Calculated properties

Within rev-vdW-DF2, the band of the Si-N stretch of NH2 bonded to Hf and Si (one mode per cell) at the reacting site before the step N-Hf(NH2)(NMe2)2* + NH3 → N-Hf(NH2)2(NMe2)* + HNMe2 (earlier: Hf(NMe2)4 binds at N-H and loses NMe2 as HNMe2, then NH3 replaces the grafted group's NMe2 with NH2, releasing HNMe2) on (0001)-oriented β-Si$_3$N$_4$ with 6.0 NH$_2$ and 6.0 NH surface species per nm² (computational cell 1.5 nm² in area) is found to have a mean length of the stretching bonds of 1.772 Å.
A nearest-neighbor N$_\text{O}$–Y$_\text{Hf}$ pair in hafnon (HfSiO$_4$) (charge 0, spin 1, about Cs symmetry, nucleus: O with 1 Si at 1.60 Å and 2 Hf at 2.12 to 2.27 Å, 2.7 Å from the atom with the most spin, mean of 2 alike) was studied in r2SCAN on HSE06 geometries, where its net spin on the atom (in its Voronoi cell) equals 0.038 electrons.
Within HSE06-D3(BJ)//r2SCAN+rVV10, the etch step HF(g) → F (on 1 Al) + H (on 1 O) (HF splitting its H-F bond, starting over Al and O) on hydroxylated α-Al$_2$O$_3$(1-102) with 4.1 μ1-OH and 4.1 μ-OH per nm² (simulation box with 1.22 nm² in-plane area) is found to have a computed gap of the thin slab with its surface states (before the step) of 6.15 eV, a highest occupied level of the slab (before the step, relative to vacuum) of -7.38 eV, a lowest unoccupied level of the slab (before the step, relative to vacuum) of -1.23 eV and a computed gap of the thin slab with its surface states (with the products adsorbed) of 6.07 eV.
Within r2SCAN meta-GGA, an O atom (bonded to 3 In and 1 Ga; 3.15 Å from the defect) at an O vacancy (charge +2; the missing O was bonded to 2 In and 2 Ga; nearest metals In at 2.1 Å, Ga at 2.2 Å, In at 2.2 Å, Ga at 2.5 Å and Ga at 3.7 Å) in amorphous In-Ga oxide (In:Ga = 2:1) (remark: not checked against measurements; a learned potential made the glass; without the cell's charged background, about 0.2 eV higher per unit of positive charge; with the core hole its sign may differ) is found to have an initial-state O 1s binding-energy shift (relative to its element's mean in the defect-free film) of 0.33 eV and an initial-state O 1s binding-energy shift (relative to the same atom without the defect) of 0.20 eV.
An In atom (with a share of the trapped electrons; neighbours O at 2.16, 2.18, 2.19, 2.25 and 2.53 Å; nearest metal In at 2.85 Å; 3.92 Å from the defect) at interstitial H (charge -1; as a hydroxyl; nearest metals In at 2.6 Å, In at 2.7 Å, In at 2.8 Å, In at 3.5 Å and In at 3.6 Å) in glassy In$_2$O$_3$ was studied in LAK ΔSCF on r2SCAN geometries (remark: not checked against measurements; a learned potential made the glass; the structure isn't a minimum in HSE06; it may ionize in a larger cell; metals trap two of the electrons, and in HSE06 such forms are almost never as stable as charge +1; includes a lasting rearrangement of the glass; without the cell's charged background, about 0.2 eV higher per unit of positive charge), where its core-level In 3d binding-energy shift (relative to its element's mean in the defect-free film) equals -0.12 eV.
Within r2SCAN+rVV10 on r2SCAN geometries, one impact of a neutral 50 eV Ar atom on freestanding monolayer h-BN (incident at 75° from the normal, on a line that passes 1.75 Å from N at the top and 1.78 Å from B at the top, slab at 0 K, at the moment of the greatest force on the projectile) (remark: not checked against measurements; one trajectory, not a mean) is found to have a potential energy (relative to the slab at rest and the projectile far away) of 2.79 eV.
Within r2SCAN meta-GGA, an O atom (bonded to 3 Ga and 1 Zn; to 3 Ga without the defect; 2.14 Å from the defect) at an O vacancy (charge +2; the missing O was bonded to 2 Ga and 1 Zn; nearest metals Ga at 1.9 Å, Ga at 2.2 Å, Zn at 2.5 Å, Ga at 3.4 Å and Ga at 3.5 Å) in amorphous Ga-Zn oxide (Ga:Zn = 2:1) (remark: such values missed their lab check; a learned potential made the glass) is found to have a quadrupole coupling C_Q of ¹⁷O of 2.40 MHz and a field-gradient asymmetry η of 0.68.
Zn2SnO4 (P4122) with Al on 3.12% of the Zn sites (7.7×10²⁰ cm⁻³) (periodic array of neutral dopants, site beside 6 O, at the undoped r2SCAN lattice, no spin-orbit coupling) was studied in LAK on r2SCAN geometries (remark: not checked against measurements), where its Fermi level above the conduction band edge equals 0.939 eV.
the aqueous cleavage of the B-O bond of B(OH)2-OSi(OH)3 (a cluster model of borosilicate glass) by HF2⁻ (1 further explicit water, etchant at 1 mol/L, associative path) was studied in PBE0-D3(BJ)/SMD//B3LYP-D4 (remark: this method missed its lab check; with so few waters the barrier may be far off), where its Gibbs energy barrier at 25 °C (largest rise from the reactants or any minimum reached first) equals 50.8 kJ/mol and its log10 of the Eyring rate per bond in s⁻¹ (25 °C, 1 mol/L of etchant) equals 3.9.
gaseous SnEt2Cl2 (name: dichlorodiethyltin) was studied in binary-encounter-Bethe (BEB) theory on G0W0 levels//ωB97X-D3(BJ) (remark: not checked against measurements), where its total electron-impact ionization cross section at 12 eV equals 0.523 Å², its total electron-impact ionization cross section at 15 eV equals 3.26 Å², its total electron-impact ionization cross section at 20 eV equals 8.81 Å², its total electron-impact ionization cross section at 30 eV equals 16.4 Å², its total electron-impact ionization cross section at 50 eV equals 22.1 Å² and its total electron-impact ionization cross section at 70 eV equals 22.9 Å².
the reaction HCOOH* → HCO* + OH* on Rh(211) precovered with 1.7 hfac per nm² (1.78 nm² cell, hfac: hexafluoroacetylacetonate) was studied in RPBE//rev-vdW-DF2 (remark: the layer has a lower arrangement that the search missed; the search may have missed a lower arrangement of the layer; any barrier to entering the layer is left out), where its energy of the transition state relative to the gas-phase reactant equals 0.67 eV.
A metal with a share of the trapped electrons at an O vacancy (charge 0) in amorphous In-Zn-O with In:Zn = 1:3 was studied in LAK on r2SCAN geometries (remark: such values missed their lab check, which had only other elements; a learned potential made the glass; most sites may ionize in a larger cell; some sites include a lasting rearrangement of the glass), where its size of the quadrupole coupling C_Q of ¹¹⁵In (mean over the 5 sites where it's bonded to 5 O) equals 217 MHz.
An O atom (bonded to 4 Ga; 3.86 Å from the defect) at interstitial H (charge -1; as H on metal; nearest metals Ga at 1.5 Å, Ga at 2.7 Å, Ga at 2.8 Å, Ga at 2.9 Å and Ga at 3.1 Å) in amorphous In-Ga oxide (In:Ga = 1:5) was studied in r2SCAN meta-GGA (remark: not checked against measurements; a learned potential made the glass; usually not the lowest form at this charge; without the cell's charged background, about 0.2 eV higher per unit of positive charge; with the core hole its sign may differ), where its initial-state O 1s binding-energy shift (relative to its element's mean in the defect-free film) equals 0.07 eV and its initial-state O 1s binding-energy shift (relative to the same atom without the defect) equals -0.08 eV.
Within harmonic transition-state theory on rev-vdW-DF2, Ta(CH$_3$)$_3$Cl$_2$* → Ta(CH$_3$)$_3$Cl* + Cl* on H-precovered, Si-terminated TaSi$_2$(10-12) (13.8 H/nm²) (slab area 1.53 × 10⁻¹⁴ cm² per cell) (remark: this method missed its lab check on clean surfaces' barriers; the surface itself rearranges; may be too fast, as any rise to the separated fragments isn't counted) is found to have a log10 of the forward rate constant in s⁻¹ (200 °C) of 1.6, a log10 of the forward rate constant in s⁻¹ (300 °C) of 3.4, a log10 of the forward rate constant in s⁻¹ (400 °C) of 4.7 and a log10 of the reaction probability per collision from the gas (300 °C, if the layer doesn't block it) of -9.4.
the gas-phase ligand exchange TaH3Cp2 + AlH3 → TaH4Cp + AlH2Cp was studied in PBE0-D3(BJ)//ωB97X-D3(BJ) (remark: not checked against measurements), where its reaction enthalpy at 298 K equals 188.0 kJ/mol.
the gas-phase dissociation TiCl3(OEt) → TiCl2(OEt) + Cl was studied in CCSD(T)//ωB97X-D3(BJ) (remark: not checked against measurements; some of this molecule's thresholds have a large triples correction), where its bond dissociation energy at 0 K equals 4.12 eV.